DFT results

compound	symmetry	case	functional	remark	result
α-Al2O3	R-3c	Ge on Al's site next to N on O's site, in its lowest form at each charge	HSE	not checked against measurements	E(+1/0) - E_VBM 1.97 eV; linear pressure coefficient of ε(+1/0) − E_VBM -3 meV/GPa; d(E_C − E_T)/dp, +1/0 level 54 meV/GPa
hexagonal elemental ruthenium (Ru)	P63/mmc, no. 194	nearest-neighbor C_i–V_Ru pair	r²SCAN	not checked against measurements	formation energy relative to the most stable C site 1.83 eV